Computed values

second transition state in the aqueous oxidation of the Si-H bond of Si(GeH3)(SiH3)(OH)-H (a cluster model of SiGe) by H2O2, 3 further explicit waters, etchant at 1 mol/L, multistep oxidation; at this point: H-O forms, Si-H breaks, O-O breaks and H transfer / B3LYP-D4/C-PCM / Si–H distance to the leaving group 1.605 Å / magnitude of the imaginary vibrational frequency 586 1/cm
the intermediate in the aqueous cleavage of the Si-H bond of Si(SiH3)F2-H (a cluster model of silicon) by OH⁻, 3 further explicit waters, etchant at 1 mol/L, associative path; at this point: adduct / B3LYP-D4/C-PCM / Si–H distance to the leaving group 1.486 Å / length of the new Si-O bond 1.701 Å / ∠(new bond, bond to LG) 118 degrees
intermediate in the aqueous oxidation of the Si-H bond of Si(GeH3)(SiH3)2-H (a cluster model of SiGe) by HO2⁻, 3 further explicit waters, etchant at 1 mol/L, multistep oxidation; at this point: adduct / B3LYP-D4/C-PCM / Si–H distance to the leaving group 1.491 Å / length of the new Si-O bond 1.828 Å / ∠(new bond, bond to LG) 94 degrees
the second transition state in the aqueous cleavage of the Si-H bond of Si(GeH3)F2-H (a cluster model of SiGe) by HF2⁻, 3 further explicit waters, etchant at 1 mol/L, associative path; at this point: Si-F forms and H transfer / B3LYP-D4/C-PCM / Si–H distance to the leaving group 1.483 Å / magnitude of the imaginary vibrational frequency 204 1/cm / Si-F distance (forming bond) 2.275 Å / bond angle between the attacking and departing groups 78 degrees